* α-cristobalite SiO2 (space group P43212), (100) surface, 12.6 Å film: PBE+D3(BJ) electron affinity 4.3 eV [measured: SiO2 (amorphous): electron affinity = 0.9 eV (300 K, approximate)]
* AlBN2(11-20) surface (space group P3m1), 8.6 Å film: hybrid DFT (HSE06) electron affinity 2.1 eV
* cubic Na3SbSe4 (space group I-43m), (001) surface, 7.4 Å film: revPBE+D3(BJ) electron affinity 4.4 eV
* Ca2MgPb2Sr(100) surface (space group Pmn2_1), 5.1 Å film: DFT (PBE) electron affinity 2.5 eV
* ordered In0.5Ga0.5Sb(11-20) surface (space group P3m1), 8.9 Å film: DFT (LDA) electron affinity 4.1 eV
* BiSbSeTe2, two-dimensional crystal: LAK electron affinity 4.0 eV
* CuPt-ordered GaP0.5As0.5(11-20) surface, 7.8 Å film: DFT (PBEsol) electron affinity 4.1 eV
* BiSSbTe2 (space group R3m), two-dimensional crystal, 2 layers: hybrid DFT (HSE06) (remark: doubtful) electron affinity 3.8 eV
* Bi2S3, sheet: hybrid DFT (HSE06) electron affinity 5.2 eV
* GaTeCl (space group Pnnm), sheet, 3 layers: r2SCAN+D3(BJ) electron affinity 4.2 eV
* wurtzite cadmium sulphide(10-10) surface (space group P6_3mc), 14.6 Å film: HSE06@PBE electron affinity 4.4 eV [measured: CdS (P63mc): electron affinity = 4.6 eV]
* wurtzite MgSe (space group P63mc), (11-20) surface, 6.3 Å film: PBEsol+D3 electron affinity 3.3 eV
* monoclinic InGaO3 (space group C2/m), (100) surface, 19.0 Å film: SCAN electron affinity 4.7 eV
* β-AlGaO3(001) surface, 16.8 Å film: PBE+D4 electron affinity 5.8 eV
* lanthanum borate(010) surface (space group Pnma), 7.6 Å film: DFT (PBEsol) electron affinity 2.8 eV
* SeTeW (space group P-3m1), two-dimensional crystal, 4 layers: HSE06@PBE electron affinity 3.2 eV
* BC2P, film with its surfaces parallel to the (110) planes, about 11 Å thick ({112} on the underlying tetragonal axes): DFT (LDA) electron affinity 4.8 eV
* Se2SnZn (space group R3m), two-dimensional crystal, 4 layers: r2SCAN+D3(BJ) (remark: doubtful) electron affinity 6.4 eV
* SnSi5C6 (space group P31m), (10-10) surface, 9.5 Å film: DFT (PBE) electron affinity 4.1 eV
* MgGeN2 (space group R3m), (11-20) surface, 6.4 Å film: HSE06@PBE electron affinity 3.8 eV
* GeSi2 (space group Imm2), (100) surface, 7.8 Å film, hydrogen-capped: DFT (PBEsol) electron affinity 3.5 eV
* CdHgZnS3 (space group Imm2), (010) surface, 4.0 Å film: DFT (LDA) electron affinity 4.2 eV
* zirconium triselenide (space group P2_1/m), two-dimensional crystal, 1 layer: PBE+D3(BJ) electron affinity 4.9 eV
* HgZnSSe (space group P3m1), (11-20) surface, 8.1 Å film: hybrid DFT (HSE06) electron affinity 4.0 eV